Computed values

Calculations on Ru (space group Fm-3m) (in shear on (111) along [11-2], other stresses relaxed) with r2SCAN (remark: past the first instability in r2SCAN) yield a d_min(Ru–Ru) at peak stress (neighbor pairs of the unstrained lattice) of 2.62 Å and a d_max(Ru–Ru) at peak stress over the neighbour pairs of the undeformed lattice of 2.97 Å.